Calculated properties

At the DFT-PBEsol level, the (001) surface of FeB-type manganese monoboride (Pnma) (4.1 Å film) (remark: doubtful) shows a DOS near EF (about ±0.2 eV) of 0.449 states/eV per atom, a spin polarisation of the electronic states near the Fermi level of 42.50 % and a maximum spin magnetic moment on a single atom of 2.724 μB.

At the DFT (LDA) level, a free-standing 2D crystal of TaMoS4 (Pm) (1 layer) shows a DOS near EF (about ±0.2 eV) of 0.484 states/eV per atom.

At the DFT-PBEsol level, the (010) surface of ordered PdGe0.5Si0.5 (Pmn21) (11.6 Å film) shows a DOS near EF (about ±0.2 eV) of 0.471 states/eV per atom.

At the PBE+D3(BJ) level, the (010) surface of AgAl3 (C2/m) (8.9 Å film) shows a DOS near EF (about ±0.2 eV) of 0.320 states/eV per atom.

According to DFT-r2SCAN, the (110) surface of CsCl-type ruthenium monosilicide (Pm-3m) (6.1 Å film) has a DOS near EF (about ±0.2 eV) of 0.458 states/eV per atom.

At the DFT-PBEsol level, ordered NiP0.5As0.5 (C2/m) shows a DOS near EF (about ±0.2 eV) of 0.442 states/eV per atom.

According to DFT-PBEsol, the (100) surface of ordered Hf0.5Ti0.5B (Pmn21) (6.2 Å film) has a DOS near EF (about ±0.2 eV) of 0.619 states/eV per atom.

According to PBE+D3, the (11-20) surface of GeSiCSn (P3m1) (5.6 Å film) has a DOS near EF (about ±0.2 eV) of 0.341 states/eV per atom.

According to DFT-PBE, the (001) surface of alpha-gallium (4.6 Å film) has a DOS near EF (about ±0.2 eV) of 0.466 states/eV per atom.

According to DFT-PBEsol, 6R-calcium disilicide (R-3m) has a DOS near EF (about ±0.2 eV) of 0.175 states/eV per atom.

At the DFT-r2SCAN level, the (100) surface of Ag2NiSn (Pmn21) (6.8 Å film) (remark: doubtful) shows a DOS near EF (about ±0.2 eV) of 0.569 states/eV per atom.

According to DFT-PBE, TaVN2 (Imm2) (remark: doubtful) has a DOS near EF (about ±0.2 eV) of 0.088 states/eV per atom.

At the PBEsol+D3(BJ) level, the (110) surface of Cu2InAl3 (Fmm2) (4.3 Å film) (remark: doubtful) shows a DOS near EF (about ±0.2 eV) of 0.598 states/eV per atom.

At the DFT-PBE level, the (10-10) surface of W2MoN3 (P-62m) (12.9 Å film) (remark: doubtful) shows a DOS near EF (about ±0.2 eV) of 0.601 states/eV per atom.

At the DFT-r2SCAN level, the (010) surface of W5Mo (Cmmm) (6.7 Å film) shows a DOS near EF (about ±0.2 eV) of 0.830 states/eV per atom.

According to DFT-PBE, Zr2AlN3 (I4/mmm) has a DOS near EF (about ±0.2 eV) of 0.200 states/eV per atom.

According to DFT-PBEsol, the (10-10) surface of nickel monoaluminide (R-3m) (6.2 Å film) has a DOS near EF (about ±0.2 eV) of 0.607 states/eV per atom.

According to DFT-PBE, the (110) surface of Co2Pd (I4/mmm) (7.5 Å film) has a DOS near EF (about ±0.2 eV) of 1.101 states/eV per atom, a spin polarisation of the electronic states near the Fermi level of -69.80 % and a maximum spin magnetic moment on a single atom of 1.994 μB.

At the DFT (LDA) level, 3R-tantalum diselenide shows a DOS near EF (about ±0.2 eV) of 0.765 states/eV per atom and an average vF of 2.803 10⁵ m/s.

According to rev-vdW-DF2, HfTa2C3 (I4/mmm) has a DOS near EF (about ±0.2 eV) of 0.287 states/eV per atom.

According to revPBE, tetragonal WSi2 (I4/mmm) has a DOS near EF (about ±0.2 eV) of 0.083 states/eV per atom.

According to r²SCAN+SOC, the (0001) surface of hexagonal tantalum disilicide (8.8 Å film) has a DOS near EF (about ±0.2 eV) of 0.683 states/eV per atom.

According to DFT-r2SCAN, the (110) surface of gamma-titanium aluminide (P4/mmm) (12.0 Å film) has a DOS near EF (about ±0.2 eV) of 0.841 states/eV per atom.

At the DFT-PBE level, the (110) surface of LiMgPdHg (F-43m) (9.2 Å film) shows a DOS near EF (about ±0.2 eV) of 0.454 states/eV per atom.